Computed values

According to RPBE on rescaled r2SCAN geometries, mode I cleavage on (110) in cubic Al (aluminum) (Fm3̄m, #225) (cut across the 1.41 Å interlayer gap) (remark: not checked against measurements) has a relaxed work of separation (both faces together, in the 1×1 cell) of 1.855 J/m², a rigid work of separation (both faces together, unrelaxed) of 1.893 J/m² and a peak traction (in rigid separation, estimated at r2SCAN's peak opening) of 11.1 GPa.
At the r2SCAN+rVV10 on r2SCAN geometries level, cleavage on the (110) plane of Pt (Fm-3m) (with a stepped cut in a cell of 2.79 × 7.88 Å) (remark: not checked against measurements) shows a relaxed work of separation (both faces together, for the lowest structure found in r2SCAN) of 4.66 J/m².
At the r2SCAN+rVV10 on r2SCAN geometries level, cleavage on the (110) plane of Nb (Im-3m) (cut between atomic planes 2.34 Å apart) (remark: not checked against measurements) shows a relaxed work of separation (both faces together, in the 1×1 cell) of 4.96 J/m², a rigid work of separation (both faces together, unrelaxed) of 5.07 J/m² and a peak traction (in rigid separation, estimated at r2SCAN's peak opening) of 26.8 GPa.
According to r²SCAN, cleavage on the (110) plane of ZrC (Fm-3m) (with a stepped cut in a cell of 4.71 × 6.66 Å) (remark: not checked against measurements) has a relaxed work of separation (both faces together, for the lowest structure found in r2SCAN) of 5.17 J/m².
According to r²SCAN, mode I cleavage on (110) in cubic AlAs (aluminum arsenide) (F4̄3m, #216) (cleavage across an interplanar gap of 2.01 Å, exposing Al and As atoms on each side) (remark: not checked against measurements) has a relaxed work of separation (both faces together, in the 1×1 cell) of 1.72 J/m², a rigid work of separation (both faces together, unrelaxed) of 2.76 J/m², a peak traction (in rigid separation) of 17.5 GPa, an opening at the peak traction of 0.66 Å and a rigid work of separation per broken bond of 1.96 eV.
At the RPBE on rescaled r2SCAN geometries level, cleavage fracture on a (111) plane decorated with Bi_Cu substitutional defects in cubic Cu (copper) (Fm3̄m, #225) (bismuth sheet concentration 4.52/nm², equivalent to 1 in every 4 primitive planar cells, neutral supercell, split at an interlayer distance of 2.06 Å) (remark: not checked against measurements; the guests by themselves already part the crystal) shows a relaxed work of separation (both faces together) of 0.545 J/m².
According to RPBE on rescaled r2SCAN geometries, cleavage fracture along a (110) sheet of H_i defects in cubic Mo (molybdenum) (Im3̄m, #229) (hydrogen sheet concentration 3.56/nm², equivalent to 1 in every 4 primitive planar cells, neutral supercell, split at an interlayer distance of 2.23 Å) (remark: not checked against measurements) has a relaxed work of separation (both faces together) of 4.53 J/m².
At the RPBE on rescaled PBEsol geometries level, cleavage fracture on a (0001) plane decorated with Ni_Co substitutional defects in hexagonal Co (cobalt) (P6₃/mmc, #194) (nickel sheet concentration 4.78/nm², equivalent to 1 in every 4 primitive planar cells, neutral supercell, split at an interlayer distance of 1.98 Å) (remark: not checked against measurements) shows a relaxed work of separation (both faces together) of 3.75 J/m².
According to r²SCAN, the C54 TiSi2(001) / about 10 Å of melt-quenched TaN / C54 TiSi2(001) junction (the lowest in energy of 3 small samples, listed from the bottom up, close-packed rows parallel, with a the shortest axis and c the longest) (remark: this method missed its lab check; a learned potential made the glass; the parted faces rebuild; it has moments that may be an artifact) has a relaxed work of separation (at the weakest rigid cut) of 2.94 J/m².
According to r2SCAN+rVV10 on r2SCAN geometries, mode I cleavage on (110) in tetragonal TiO₂ (titanium dioxide) (P4₂/mnm, #136) (rutile phase, oxygen termination on both faces, cut through a 0.71 Å interlayer gap) (remark: not checked against measurements; may depend on the slab's thickness) has a relaxed work of separation (both faces together, in the 1×1 cell) of 2.02 J/m².
At the RPBE on rescaled r2SCAN geometries level, cleavage fracture on a (0001) plane decorated with Mg_Ru substitutional defects in hexagonal Ru (ruthenium) (P6₃/mmc, #194) (magnesium sheet concentration 3.95/nm², equivalent to 1 in every 4 primitive planar cells, neutral supercell, split at an interlayer distance of 2.13 Å) (remark: not checked against measurements) shows a relaxed work of separation (both faces together) of 4.01 J/m².
According to r2SCAN+rVV10 on r2SCAN geometries, mode I cleavage on (010) in orthorhombic NiSi (nickel monosilicide) (Pnma, #62) (MnP-type, b < a < c, cleaved between atomic layers 1.67 Å apart, both faces terminated by Ni and Si) (remark: not checked against measurements) has a relaxed work of separation (both faces together, in the 1×1 cell) of 4.61 J/m², a rigid work of separation (both faces together, unrelaxed) of 4.83 J/m² and a peak traction (in rigid separation, estimated at r2SCAN's peak opening) of 33.1 GPa.